plutonium vanadium oxide (PuVO3) (space group P-1, no. 2) | r2SCAN+U | mean atomic volume: 11.8 Å^3/atom
rubidium rhenium selenide (Rb2Re3Se6) (space group C2/c, no. 15) | r2SCAN+rVV10 | mean atomic volume: 25.1 Å^3/atom
Ca-Cu-Ag compound Ca2Cu2Ag (space group P4/mbm, no. 127) | r²SCAN | mean atomic volume: 21.4 Å^3/atom
Fe-Cu-Al compound Fe2CuAl2 (space group R-3m, no. 166) | r²SCAN | mean atomic volume: 12.5 Å^3/atom